Antisite Mo on the Al sublattice (Mo<sub>Al</sub>) in tetragonal MoAl<sub>2</sub>O<sub>6</sub> (space group P4<sub>2</sub>/mnm) (in the growth that favours it most) was studied in r2SCAN with HSE06 band edges (remark: further charges may be stable; Its formation energy is below zero at every Fermi level, so either the crystal takes up this defect in bulk, or a competing phase that would limit it isn't listed), where its formation energy with Fermi level in mid gap equals -2.49 eV.
Within r2SCAN+rVV10 with HSE06 band edges, interstitial H (H<sub>i</sub>) in monoclinic In<sub>2</sub>Li<sub>2</sub>SiSe<sub>6</sub> (space group Cc) is found to have an emission width at 300 K (hole capture at charge -1) of 0.41 eV.
F on O's site in Cs2SO4 (space group Pnma) (site 4c at 0.44 0.25 0.59) was studied in r2SCAN with HSE06 band edges, where its unpaired electrons (charge +1) equals 0.00, its unpaired electrons (charge 0) equals 1 and its unpaired electrons (charge -1) equals 0.00.
Within DFT-r2SCAN, alpha-Ga2O3 (space group R-3c) is found to have a calculated band gap of 3.55 eV. As measured, it has a band gap of 5.1 eV (α, corundum).